Calculated properties

Crystal	Symmetry	System	Functional	Remark	Result
rutile TiO₂ supercell (8 formula units) with 1 Bi substituting for Ti and 1 F for O	-	most stable ordering identified (Cm), optimized at zero stress, undistorted rutile axes labeled so that a ≤ b	PBEsol on r²SCAN+rVV10 geometries	not checked against measurements	mean Born effective charge of Ti along a 5.53 e; mean Born effective charge of Ti along b 5.53 e; mean Born effective charge of Ti along c 6.69 e; mean Born effective charge of Bi along a 4.84 e; mean Born effective charge of Bi along b 4.84 e; mean Born effective charge of Bi along c 6.06 e
aqueous-phase reaction of OH⁻ with the hydrogen-terminated Si9 cluster of Si(100) that cleaves the Si(OH)-Si bond under the surface dimer	-	extra explicit waters: 3, etchant: 1 M, mechanism: associative	LC-ωPBE-D3(BJ)/SMD//B3LYP-D4	this method missed its lab check	Gibbs energy barrier at 25 °C (largest rise from the reactants or any minimum reached first) 54.3 kJ/mol; log10 of the Eyring rate per bond in s⁻¹ (25 °C, 1 mol/L of etchant) 3.3
SiGe (F-43m) with Sb on 3.7% of the Ge sites (8.7×10²⁰ cm⁻³)	-	ordered alloy, periodic array of neutral dopants, at the undoped r2SCAN lattice, no spin-orbit coupling	r2SCAN meta-GGA	the same calculation in HSE06 missed its lab check	calculated change in the band gap on doping (between the host-like band edges) -0.015 eV
a-Ta₂O₅ with an OH site density of 4.7 sites/nm²	-	reaction Ru(EtCp)(NC4H4) → RuC11H13N(H)* (in which the surface's O-H bond parts, with what it took from the surface in brackets; Ru(EtCp)(NC4H4) = (ethylcyclopentadienyl)(pyrrolyl)ruthenium), 1.27 nm² supercell	ωB97M-V//r²SCAN+rVV10	not checked against measurements; one patch of a glass that a learned potential made; the path is probably at a poor site; the slab has a lower form	reaction energy (from the separated reactants to the adsorbed products) -1.76 eV
amorphous InGaZnO₄	-	Zn atom (bonded to 4 O; 3.89 Å from the defect) at an O vacancy (charge 0; the missing O was bonded to 1 In and 3 Zn; nearest metals Zn at 1.6 Å, Zn at 1.8 Å, In at 1.9 Å, Zn at 2.5 Å and Ga at 3.3 Å)	HSE06 on r²SCAN geometries	such values missed their lab check; a learned potential made the glass; the sign means little, as η is near 1	quadrupole coupling C_Q of ⁶⁷Zn -25.6 MHz
isolated system of one neutral phosphorus atom and one neutral rhenium atom	-	lowest electronic state found, relative to the separated-atom limit	scalar-relativistic LDA	not checked against measurements; lacks spin-orbit coupling, which matters here	interaction energy (0.9 Å apart) 189.6 eV; interaction energy (1 Å apart) 116.6 eV; interaction energy (1.1 Å apart) 72.23 eV; interaction energy (1.2 Å apart) 45.21 eV; interaction energy (1.3 Å apart) 27.22 eV; interaction energy (1.4 Å apart) 14.81 eV
process SiH₂(NH₂)₂(g) + e⁻ → SiH(NH₂)₂(g) + H⁺(g) + 2e⁻	-	-	B2GP-PLYP-D3(BJ)//ωB97X-D3(BJ)	not checked against measurements	thermochemical threshold energy at 0 K 17.45 eV
an adlayer of CH3 on N-terminated ε-TaN(10-11)	-	1.12 nm² cell	rev-vdW-DF2	not checked against measurements; a forced packing, past saturation	mean adsorption energy per adsorbate (negative if bound) (11.6 per nm²) -1.85 eV; mean adsorption energy per adsorbate (negative if bound) (12.5 per nm²) -1.62 eV; mean adsorption energy per adsorbate (negative if bound) (13.4 per nm²) -1.36 eV
Al(CH3CH(CH2)CH3)3 adsorbed on Al/Co-terminated CoAl(110) precovered with 3.8 CO per nm²	-	1.6 nm² cell	rev-vdW-DF2	this method missed its lab check on clean surfaces; an adsorbed state may be short-lived; it may split as it lands	adsorption energy (negative if bound) -1.49 eV; change in adsorption energy from the clean surface (positive if weaker) 0.35 eV
single Cu atom on free-standing graphene with a double vacancy in its 555-777 reconstruction	-	-	rev-vdW-DF2 on r²SCAN+rVV10 geometries	not checked against measurements	barrier to pass through the sheet from where it lands 3.58 eV
α-cristobalite SiO2(101) with 4.9 single silanols per nm²	-	band of the bend of CH bonded to two C and Hf (mixed with the C-C stretch of CH bonded to two C and Hf; the highest in wavenumber of 6 such; 2 modes per cell) at the reacting site after the step O-Hf(C5H5)(NMe2)2* → O-HfH(C5H5)(NMe2)* + MeN=CH2 (earlier: HfCp(NMe2)3 binds at O-H and loses NMe2 as HNMe2), 1.6 nm² cell	r²SCAN+rVV10	such values missed their lab check in r2SCAN+rVV10; the product may have lower forms	harmonic wavenumber (intensity-weighted mean) 1461 cm-1; harmonic wavenumber with D in place of H 1350 cm-1
a bilayer of H-WSTe (S-W-Te from the bottom) on MoSe2 in AbA BaB stacking	-	sites lettered from the bottom, anions in capitals, strained to a common lattice	DFT-LDA	not checked against measurements	valence band maximum relative to the vacuum above -3.867 eV; conduction band minimum relative to the vacuum above -3.317 eV
C on the N site at the 180° domain boundary on the (112̄0) plane in wurtzite AlN	-	wall: armchair IDB, defect charge: -1, wall area per defect: 107 Å²	r²SCAN+rVV10	-	shortest bond of C (at its best place at the wall) 1.88 Å; Bader charge of C (at its best place at the wall) -3.10 e; shortest bond of C (in its preferred domain) 1.89 Å; Bader charge of C (in its preferred domain) -3.09 e
the gas-phase reaction La(NiPr2)3 → LaH(NiPr2)2 + iPrN=CMe2	-	-	ωB97M(2)//PBE0-D3(BJ)	not checked against measurements; the saddle lies below the separated products	activation enthalpy at 298 K (one step) 88.9 kJ/mol
the reaction Rh(C2H4)2(Cp)* → Rh(C2H4)2* + (Cp)* on Rh(111) precovered with 12.7 H per nm²	-	1.57 nm² cell	harmonic transition-state theory on rev-vdW-DF2	this method missed its lab check on clean surfaces' barriers; any barrier to entering the layer is left out; DFT didn't follow the whole path; the saddle is mainly another motion than the bond's breaking; may be too fast, as any rise to the separated fragments isn't counted	log10 of the reaction probability per collision from the gas (300 °C, if the layer doesn't block it) 0.0
a vacancy of P beside a vacancy of P across the layer in free-standing monolayer phosphorene	-	-	r²SCAN+rVV10 with spin–orbit coupling	such values missed their lab check	transition level above valence band (0/-1) 1.38 eV; transition level below conduction band (0/-1) -0.35 eV; transition level relative to the vacuum level (0/-1) -3.82 eV
zinc oxide (ZnO)	-	N-vacancy pair (N_O–Vac_Zn), ground-state structure at each charge state q	DD-r²SCAN	not checked against measurements	relaxation volume (charge +1, Fermi level at the valence band top) 12.9 Å³; relaxation volume (charge +1, Fermi level at the conduction band bottom) 15.4 Å³; slope of the formation energy with tensile biaxial strain in the (001) plane (charge +1, Fermi level at the valence band top) -145 meV/%; slope of the formation energy with tensile strain under uniaxial stress along [100] (charge +1, Fermi level at the valence band top, minimum over orientations) -58 meV/%; slope of the formation energy with tensile strain under uniaxial stress along [100] (charge +1, Fermi level at the valence band top, maximum over orientations) -25 meV/%
Lu₂Ni₂In	Cmmm	r2SCAN-relaxed structure, c < a < b	r²SCAN with spin–orbit coupling + Boltzmann transport with a constant mean free path	not checked against measurements	transverse orbital magnetoresistance Δρ/ρ (averaged over three axes, with field times mean free path at 100 T nm) 1.8 %; transverse orbital magnetoresistance Δρ/ρ (averaged over three axes, with field times mean free path at 1000 T nm) 47 %; longitudinal orbital magnetoresistance Δρ/ρ (averaged over three axes, with field times mean free path at 100 T nm) 0.64 %; longitudinal orbital magnetoresistance Δρ/ρ (averaged over three axes, with field times mean free path at 1000 T nm) 14 %
hafnium tin carbide MAX phase	P6₃/mmc	DFT-r2SCAN optimised crystal structure	HSE06 + Boltzmann transport with a constant mean free path	not checked against measurements	transverse orbital magnetoresistance Δρ/ρ (averaged over three axes, with field times mean free path at 100 T nm) 0.65 %; transverse orbital magnetoresistance Δρ/ρ (averaged over three axes, with field times mean free path at 1000 T nm) 23 %; longitudinal orbital magnetoresistance Δρ/ρ (averaged over three axes, with field times mean free path at 100 T nm) 0.27 %; longitudinal orbital magnetoresistance Δρ/ρ (averaged over three axes, with field times mean free path at 1000 T nm) 6.6 %
isolated system of one neutral beryllium atom and one neutral nitrogen atom	-	lowest-energy state found, separate α and β spatial orbitals	scalar-relativistic r²SCAN	-	net number of unpaired spins (0.25 Å apart) 1; net number of unpaired spins (0.3 Å apart) 1; net number of unpaired spins (0.35 Å apart) 1; net number of unpaired spins (0.4 Å apart) 1; net number of unpaired spins (0.45 Å apart) 1; net number of unpaired spins (0.5 Å apart) 1
shorted FeCAP made of (001)-oriented Pca21 Hf₀.₅Zr₀.₅O₂ and Mo(110) electrodes	-	8 cation planes thick, ordered alloy, bcc Mo strained to fit the film, abrupt single-domain model, polarization counted from cubic fluorite, with 1 O removed for each outermost cation at its top interface, polarized toward the top interface	RPBE on r²SCAN+rVV10 geometries	not checked against measurements; includes any change in the interface's reconstruction	energy change from the stoichiometric interface (relative to O2 at 0 K, uncorrected) 3.97 eV per O removed
gaseous SnCl3(NEtMe)	-	name: trichloro(ethylmethylamido)tin	PBE0-D3(BJ)//ωB97X-D3(BJ)	not checked against measurements	vertical ionization energy 8.75 eV; vertical electron affinity 0.59 eV; adiabatic electron affinity 2.00 eV; anion vertical detachment energy 3.18 eV
gas-phase reaction BEt → B + Et	-	-	CCSD(T)//PBE0-D3(BJ)	not checked against measurements	bond dissociation enthalpy at 298 K 357.8 kJ/mol
HfZrO4	Pc	interstitial O next to interstitial O, polar orthorhombic phase, Hf and Zr in alternate (001) planes, charge +2, on the O site with 2 Hf at 2.04 to 2.13 Å and 1 Zr at 2.17 Å and the O site with 2 Zr at 2.04 to 2.16 Å and 1 Hf at 2.13 Å, atom: Hf with 8 O at 2.01 to 2.69 Å, 2.1 Å from the defect	r2SCAN meta-GGA	-	Bader charge of Hf (ground state) 2.63 e; change in the Bader charge of Hf (from the perfect crystal) -0.03 e